Computed values

crystal	space group	theory	result
CoRh9Pt2	P4/mmm	DFT (r2SCAN)	Fermi-level DOS projected onto Co 3d orbitals (per eV per Co atom) 0.72; Fermi-level DOS projected onto Rh 4d orbitals (per eV per Rh atom) 1.22; Fermi-level DOS projected onto Pt 5d orbitals (per eV per Pt atom) 0.94
cubic CuAl	P213	DFT (r2SCAN)	Fermi-level DOS projected onto Cu 3d orbitals (per eV per Cu atom) 0.092; Fermi-level DOS projected onto Al 3p orbitals (per eV per Al atom) 0.21
hexagonal Ca5MnPb3	P63/mcm	DFT (r2SCAN)	Fermi-level DOS projected onto Ca 3d orbitals (per eV per Ca atom) 0.23; Fermi-level DOS projected onto Mn 3d orbitals (per eV per Mn atom) 0.14; Fermi-level DOS projected onto Pb 6s orbitals (per eV per Pb atom) 0.005; Fermi-level DOS projected onto Pb 6p orbitals (per eV per Pb atom) 0.39
hexagonal TiCrGe	P-62m	DFT (r2SCAN)	Fermi-level DOS projected onto Ti 3d orbitals (per eV per Ti atom) 0.54; Fermi-level DOS projected onto Cr 3d orbitals (per eV per Cr atom) 0.53; Fermi-level DOS projected onto Ge 4s orbitals (per eV per Ge atom) 0.014; Fermi-level DOS projected onto Ge 4p orbitals (per eV per Ge atom) 0.12
Ag2CuInF6	P21/c	DFT (r2SCAN)	Fermi-level DOS projected onto Ag 4d orbitals (per eV per Ag atom) 0.004; Fermi-level DOS projected onto Cu 3d orbitals (per eV per Cu atom) 2.11; Fermi-level DOS projected onto In 5s orbitals (per eV per In atom) 0.050; Fermi-level DOS projected onto In 5p orbitals (per eV per In atom) 0.020; Fermi-level DOS projected onto F 2p orbitals (per eV per F atom) 0.039
orthorhombic CaZnSi2	Cmcm	DFT (r2SCAN)	Fermi-level DOS projected onto Ca 3d orbitals (per eV per Ca atom) 0.25; Fermi-level DOS projected onto Zn 3d orbitals (per eV per Zn atom) 0.012; Fermi-level DOS projected onto Si 3p orbitals (per eV per Si atom) 0.27
cubic Ba2MnScO6	Fm-3m	r2SCAN+U	Fermi-level DOS projected onto Ba 5d orbitals (per eV per Ba atom) 0.039; Fermi-level DOS projected onto Mn 3d orbitals (per eV per Mn atom) 0.017; Fermi-level DOS projected onto Sc 3d orbitals (per eV per Sc atom) 0.022; Fermi-level DOS projected onto O 2p orbitals (per eV per O atom) 0.62
orthorhombic Y6ZnIn5	Cmmm	DFT (r2SCAN)	Fermi-level DOS projected onto Y 4d orbitals (per eV per Y atom) 0.72; Fermi-level DOS projected onto Zn 3d orbitals (per eV per Zn atom) 0.007; Fermi-level DOS projected onto In 5s orbitals (per eV per In atom) 0.035; Fermi-level DOS projected onto In 5p orbitals (per eV per In atom) 0.15
Fe3Co	P4/mmm	DFT (r2SCAN)	Fermi-level DOS projected onto Fe 3d orbitals (per eV per Fe atom) 0.26; Fermi-level DOS projected onto Co 3d orbitals (per eV per Co atom) 0.18
Ti3Pd2Cu	Cmmm	DFT (r2SCAN)	Fermi-level DOS projected onto Ti 3d orbitals (per eV per Ti atom) 1.11; Fermi-level DOS projected onto Pd 4d orbitals (per eV per Pd atom) 0.25; Fermi-level DOS projected onto Cu 3d orbitals (per eV per Cu atom) 0.16
cubic YSc6Se8	Fm-3m	DFT (r2SCAN)	Fermi-level DOS projected onto Y 4d orbitals (per eV per Y atom) 0.67; Fermi-level DOS projected onto Sc 3d orbitals (per eV per Sc atom) 0.87; Fermi-level DOS projected onto Se 4p orbitals (per eV per Se atom) 0.061
ScTa2Fe3	P4/mmm	DFT (r2SCAN)	Fermi-level DOS projected onto Sc 3d orbitals (per eV per Sc atom) 0.30; Fermi-level DOS projected onto Ta 5d orbitals (per eV per Ta atom) 0.45; Fermi-level DOS projected onto Fe 3d orbitals (per eV per Fe atom) 0.42
orthorhombic Sc2Rh5Sn	Pbam	DFT (r2SCAN)	Fermi-level DOS projected onto Sc 3d orbitals (per eV per Sc atom) 0.25; Fermi-level DOS projected onto Rh 4d orbitals (per eV per Rh atom) 0.82; Fermi-level DOS projected onto Sn 5s orbitals (per eV per Sn atom) 0.023; Fermi-level DOS projected onto Sn 5p orbitals (per eV per Sn atom) 0.35
tetragonal BaAu2SnSb	I-4m2	r2SCAN+rVV10	Fermi-level DOS projected onto Ba 5d orbitals (per eV per Ba atom) 0.38; Fermi-level DOS projected onto Au 5d orbitals (per eV per Au atom) 0.092; Fermi-level DOS projected onto Sn 5s orbitals (per eV per Sn atom) 0.038; Fermi-level DOS projected onto Sn 5p orbitals (per eV per Sn atom) 0.50; Fermi-level DOS projected onto Sb 5s orbitals (per eV per Sb atom) 0.037; Fermi-level DOS projected onto Sb 5p orbitals (per eV per Sb atom) 0.29
hexagonal LiNi6Si6	P6/mmm	DFT (r2SCAN)	Fermi-level DOS projected onto Ni 3d orbitals (per eV per Ni atom) 0.26; Fermi-level DOS projected onto Si 3p orbitals (per eV per Si atom) 0.16
tetragonal La2Pt2In	P4/mbm	DFT (r2SCAN)	Fermi-level DOS projected onto La 5d orbitals (per eV per La atom) 0.71; Fermi-level DOS projected onto La 4f orbitals (per eV per La atom) 0.099; Fermi-level DOS projected onto Pt 5d orbitals (per eV per Pt atom) 0.16; Fermi-level DOS projected onto In 5s orbitals (per eV per In atom) 0.052; Fermi-level DOS projected onto In 5p orbitals (per eV per In atom) 0.71
rock-salt cadmium(II) telluride	Fm-3m	r2SCAN+rVV10	Fermi-level DOS projected onto Cd 4d orbitals (per eV per Cd atom) 0.026; Fermi-level DOS projected onto Te 5s orbitals (per eV per Te atom) 0.004; Fermi-level DOS projected onto Te 5p orbitals (per eV per Te atom) 0.73
monoclinic CaNi2Si3	C2/m	DFT (r2SCAN)	Fermi-level DOS projected onto Ca 3d orbitals (per eV per Ca atom) 0.20; Fermi-level DOS projected onto Ni 3d orbitals (per eV per Ni atom) 0.24; Fermi-level DOS projected onto Si 3p orbitals (per eV per Si atom) 0.17
Sr2MgZn3	Imm2	DFT (r2SCAN)	Fermi-level DOS projected onto Sr 4d orbitals (per eV per Sr atom) 1.03; Fermi-level DOS projected onto Zn 3d orbitals (per eV per Zn atom) 0.006
rhombohedral Cu4BiP10	R3m	DFT (r2SCAN)	Fermi-level DOS projected onto Cu 3d orbitals (per eV per Cu atom) 0.053; Fermi-level DOS projected onto Bi 6s orbitals (per eV per Bi atom) 0.037; Fermi-level DOS projected onto Bi 6p orbitals (per eV per Bi atom) 1.07; Fermi-level DOS projected onto P 3p orbitals (per eV per P atom) 0.11
MgMnPt6	P4/mmm	DFT (r2SCAN)	Fermi-level DOS projected onto Mn 3d orbitals (per eV per Mn atom) 0.24; Fermi-level DOS projected onto Pt 5d orbitals (per eV per Pt atom) 0.82
tetragonal MnZnSn4	I4/mcm	DFT (r2SCAN)	Fermi-level DOS projected onto Mn 3d orbitals (per eV per Mn atom) 0.79; Fermi-level DOS projected onto Zn 3d orbitals (per eV per Zn atom) 0.014; Fermi-level DOS projected onto Sn 5s orbitals (per eV per Sn atom) 0.059; Fermi-level DOS projected onto Sn 5p orbitals (per eV per Sn atom) 0.40
monoclinic Mg13Mn	C2/m	DFT (r2SCAN)	Fermi-level DOS projected onto Mn 3d orbitals (per eV per Mn atom) 0.90
orthorhombic Ac2Ag2In	Cmmm	DFT (r2SCAN)	Fermi-level DOS projected onto Ac 6d orbitals (per eV per Ac atom) 0.78; Fermi-level DOS projected onto Ac 5f orbitals (per eV per Ac atom) 0.13; Fermi-level DOS projected onto Ag 4d orbitals (per eV per Ag atom) 0.034; Fermi-level DOS projected onto In 5s orbitals (per eV per In atom) 0.037; Fermi-level DOS projected onto In 5p orbitals (per eV per In atom) 0.56